First-principles data

## freestanding (0001)-oriented film of wurtzite ZnO (P63mc, 7 cation layers thick), 2×2 cell (36 Å²), OH⁻ on the +P face and H⁺ on the −P face, 2 each, 1 Be-for-Zn substitution(s) in the outermost cation layer at the +P surface
r²SCAN+rVV10 results
remark: this method missed its lab check
segregation energy from the film's middle (negative if favorable): -0.185 eV per Be